Calculated properties

Pd2NdGe (space group Pnma)
functional: DFT (r2SCAN)
electron occupation of the 5d subshell per neodymium atom: 2.1
normalized first moment of the occupied Nd 5d projected density of states about E_F: -2.77 eV
electron occupation of the 4d subshell per palladium atom: 9.3
normalized first moment of the occupied Pd 4d projected density of states about E_F: -3.44 eV
electron occupation of the 4s subshell per germanium atom: 1.4
normalized first moment of the occupied Ge 4s projected density of states about E_F: -9.28 eV

Ir2Ru3V3 (space group Pmmm), Ru-99 Mossbauer data
functional: DFT (r2SCAN)
⟨δ⟩ relative to Ru metal: 0.04 mm/s